Calculations on Rb2NaOBr (P4/mmm, No. 123) with r2SCAN+rVV10 shifted to the HSE06 gap yield a real part of the refractive index at 589 nm with the electric field perpendicular to c of 1.78 and a n (E ∥ c, λ = 589 nm) of 1.73.

Calculations on TiMoTe3F (P3m1, No. 156) with r2SCAN+rVV10 yield a Te 5p orbital occupancy per atom of 4.1, a normalized first moment of the occupied Te 5p projected density of states about the VBM of -3.28 eV, a F 2p orbital occupancy per atom of 5.6 and a normalized first moment of the occupied F 2p projected density of states about the VBM of -6.98 eV.

With r²SCAN, we obtain for Pd6Ge2Si (P-62m, No. 189) a V_zz at the Ge nucleus of 7.25 ×10²¹ V/m², a η_Q(Ge) of 0.00, an unsigned quadrupole coupling constant (QCC) of Ge of 34.4 MHz, a position of the highest-frequency peak in the germanium NQR spectrum of 5.73 MHz, a V_zz at the Si nucleus of -0.51 ×10²¹ V/m² and a η_Q(Si) of 0.00.

Calculations on Co5NiGa6 (Cmmm, No. 65) with r²SCAN yield a Co–Ga nearest-neighbor distance of 2.47 Å and a Ni–Ga nearest-neighbor distance of 2.49 Å.